Simulation summary

compound  space group  functional  result
hexagonal scandium zirconium sulfide (Sc$_3$Zr$_4$S$_7$)  P$\bar{6}$  r2SCAN+rVV10  density 4.82 g/cc; energy relative to competing phases 78 meV per atom; cohesive energy 6.09 eV atom⁻¹; DOS(E$_F$) 0.40 per eV per atom
cubic niobium manganese zinc carbide (Nb$_3$MnZn$_2$C)  Fd$\bar{3}$m  PBEsol  modulus of elasticity in shear 117 GPa; E-modulus 290 GPa